First-principles data

Formula & Space group & Theory & Remark & Result & expt. \\
\hline
tetragonal silver aluminum sulfide (AgAlS$_{2}$) & P4$_{2}$/m & WC & doubtful: it relaxed to a cell whose proportions differ from the given one's by over 8% & CBM effective mass 0.91 m_0 & - \\
trigonal Bi$_{3}$Sb$_{2}$ScSe$_{9}$ & P3m1 & PBE0 & - & theoretical direct band gap 1.218 eV & - \\
A-type O$_{3}$Sc$_{2}$ & - & HSE & - & theoretical direct band gap 5.684 eV & O3Sc2 (bixbyite, Ia-3): band gap 6.3 eV \\
triclinic C$_{4}$H$_{5}$NO$_{4}$S & P$\bar{1}$ & B3LYP & - & theoretical electronic band gap 5.31 eV & - \\